Calculated properties

RPBE run on grain-boundary diffusion of Zn in the fcc Cu Σ5 (001) twist boundary (remark: the same calculation in r2SCAN missed its lab check) finished: E_m(Zn_Cu–V_Cu) along [310] = 0.31 eV, E_m(Zn_Cu–V_Cu) along [-130] = 0.29 eV, Zn interstitial(cy) migration barrier along [310] = 0.30 eV, Zn interstitial(cy) migration barrier along [-130] = 0.30 eV